r²SCAN+rVV10 with HSE06 band edges predicts that I-42d CuAlSe2(101) on P-43m Cu3TaTe4(110) has a ΔEv (film relative to the substrate) of -0.24 eV and a ΔEc (film relative to the substrate) of 0.43 eV. r²SCAN+rVV10 predicts that In2Se3-oct on MoS2 has an interlayer binding energy per unit area of 15.43 meV Å⁻², a van der Waals gap of 3.409 angstrom and an interface dipole barrier of 0.082 eV. r²SCAN+rVV10 predicts that Fm-3m Rh(110) on R-3m NaInS2(10-14) (remark: this method failed a lab check: work of separation) has a work of separation of 2.18 J/m². r²SCAN+rVV10 with HSE06 band edges predicts that ZnSb2O6(100)/CsH(100) has a ΔEv (film relative to the substrate) of -3.44 eV and a ΔEc (film relative to the substrate) of -3.85 eV. r²SCAN with HSE06 band edges predicts that a film of Ti3Cu4 on 3C-SiC(110) (remark: this method failed its lab check) has a Schottky barrier Φn of 0.24 eV and a Schottky barrier Φp of 1.99 eV. r²SCAN+rVV10 predicts that La2O2S(01-11) with a PtSe2(0001) overlayer has a closest atomic contact across the interface of 2.94 angstrom and a potential step due to the interface dipole of 0.56 eV. r²SCAN with HSE06 band edges gives a film of Ni2Si on Si(110), with interfacial Pt (remark: this method failed its lab check) a Schottky barrier Φn of 0.71 eV and a Schottky barrier Φp of 0.40 eV. r²SCAN+rVV10 with HSE06 band edges predicts that SrY2O4(001) with a BaNbO3(110) overlayer (remark: this method failed a lab check: a barrier's change between two metals on one substrate) has a Schottky barrier Φn of 1.43 eV and a Schottky barrier Φp of 3.87 eV.